Computed values

[SevenNet-0 (machine-learned potential)] Al5In in P4/mmm: formation energy = 0.06 eV per atom